Computed values

r²SCAN+rVV10 run on bare Mo(110) slab, tricarbonyl(cycloheptatriene)molybdenum adsorbed on a full inhibitor layer of acetic acid (bound by AcOH → C2H3O* + O* + ½ H2; 3.9 per nm²), less one molecule per cell,, 1.54 nm² surface unit cell finished: shortest distance from the molecule's O to the surface's Mo = 2.10 Å, shortest distance from the molecule's C to the surface's Mo = 2.07 Å, height of the precursor's Mo above the undisturbed layer's top heavy atom = -0.1 Å, net Bader charge of the adsorbed molecule = -1.67 e